an isolated pair of neutral Br and Ru atoms, lowest electronic state found, relative to the separate atoms; scalar-relativistic r²SCAN (remark: not checked against measurements); interaction energy (1.3 Å apart): 43.78 eV; interaction energy (1.4 Å apart): 27.03 eV; interaction energy (1.5 Å apart): 16.12 eV; interaction energy (1.6 Å apart): 8.793 eV; interaction energy (1.8 Å apart): 0.963 eV; interaction energy (2 Å apart): -2.149 eV
gas-phase SH elimination from La(SH)3⁻ yielding La(SH)2⁻; ωB97M-V//ωB97X-D3(BJ) (remark: not checked against measurements; a ground state's spin is unsure); dissociation energy at 0 K: 4.04 eV
gaseous GeCl(NH2)2, name: diamidochlorogermanium; ωB97M-V without VV10//ωB97X-D3(BJ); dipole moment: 2.00 D
Ce-doped o-ZrO2 (Pca2₁) at 6.25% of the cation sites, with the dopants layered in successive adjacent cation planes perpendicular to b, σ = 0, Zr30Ce2O64 supercell; r²SCAN+rVV10 (remark: not checked against measurements); Hill bulk modulus: 208 GPa; Hill shear modulus: 105 GPa
aqueous cleavage of the Ga-O bond of Ga(OH)2(H2O)-OSn(OH)3 (a cluster model of an oxide of In, Ga, Zn or Sn, such as IGZO or ITO) by oxalic acid, 3 additional explicit H₂O, etchant at 1 mol L⁻¹, path starting with binding of the new group at the metal center; ωB97M-V/C-PCM//B3LYP-D4 (remark: this method missed its lab check; includes the metal's uptake of water; the metal may hold too few waters; forms with a further bridge, which can be much lower, were left out); Gibbs energy of the product complex relative to the separated reactants (25 °C): -87.9 kJ/mol
breakdown of C2H5 already adsorbed on Al/Ir-terminated IrAl(110) into CH3* and CH2*; harmonic transition-state theory on rev-vdW-DF2 (remark: this method missed its lab check on barriers); log10 of the forward rate constant in s⁻¹ (200 °C): -3.4; log10 of the forward rate constant in s⁻¹ (300 °C): -0.6; log10 of the forward rate constant in s⁻¹ (400 °C): 1.3; log10 of the backward rate constant in s⁻¹ (300 °C, per site at unit coverages): 1.6
*HCOOH + *I → *HCOO + *HI on Cu(111); rev-vdW-DF2 (remark: this method missed its lab check; the top lies below the separated reactants or products); activation barrier from the separately adsorbed reactants: 1.11 eV
gaseous Zr(NHMe)(OMe)3⁺, doublet, cation of: trimethoxo(methylamido)zirconium; ωB97X-D3(BJ); Hirshfeld charge on the Zr atom: 0.94 e; Hirshfeld charge on the methylamido ligand: 0.41 e; Hirshfeld charge on each methoxo ligand: -0.12 e; Hirshfeld spin population on the Zr atom: 0.02; Hirshfeld spin population on the methylamido ligand: 0.95; Hirshfeld spin population on each methoxo ligand: 0
gas-phase reaction Ru(acac)3 → Ru(CH3C(O)CHCO)(acac)2 + CH3, acac: acetylacetonate; RPBE//PBE0-D3(BJ) (remark: not checked against measurements); reaction enthalpy at 298 K: 209.0 kJ/mol
adsorbed CH3N(CH)CH2 on Al-terminated RuAl(100); RPBE//rev-vdW-DF2 (remark: the same calculation in rev-vdW-DF2 missed its lab check); formation energy (against CH4(g), NH3(g) and H2(g)): 4.34 eV
the reaction cyclo[CCCHCHCH]* → CCHCHCHC* on Si-terminated NiSi2(111); harmonic transition-state theory on optB88-vdW//rev-vdW-DF2 (remark: the same calculation in rev-vdW-DF2 missed its lab check on barriers); log10 of the forward rate constant in s⁻¹ (200 °C): -12.8; log10 of the forward rate constant in s⁻¹ (300 °C): -8.1; log10 of the forward rate constant in s⁻¹ (400 °C): -4.8
monoclinic HfO2(-111) hydroxylated to 2.3 bridged and 2.3 terminal OH groups/nm², F atom (bonded to C; one of 2 alike) of intact adsorbed CHF3, adsorbate coverage of 0.76 per nm²; r²SCAN on r²SCAN+rVV10 geometries; Bader charge of F (ground state): -0.67 e; Bader charge of F (with the core hole, counting its charge): 0.08 e; adsorbate's gain of Bader electrons with the core hole (which overstates the charge transfer): 0.08; range of the initial-state F 1s shifts over the like atoms (highest less lowest): 0.06 eV